| formula | symmetry | case | method | remark | result |
|---|---|---|---|---|---|
| α-Al2O3 | R-3c | Na on Al's site, charge -2, no free-carrier scattering, 1e20 defects/cm³, averaged over directions | PBEsol (partly with r2SCAN force constants) + T-matrix and Boltzmann transport | the same calculation in r2SCAN missed its lab check on dopants that give free carriers; the defect's scattering is probably a little low | κ$_L$ (300 K, defect IFC perturbation only) 31.0 W/m-K |
| diamond-cubic Ge | Fd-3m | Hf on Ge's site, neutral, Hf relaxed off the site, like an interstitial beside a vacancy | r2SCAN + T-matrix and Boltzmann transport | this method missed its lab check; rough, as it's largely extrapolated to long waves; rough, as its electronic state depends on the k-points | κ$_{lat}$(300 K) at a defect concentration of 1×10²¹ cm⁻³ 4.98 W/m-K |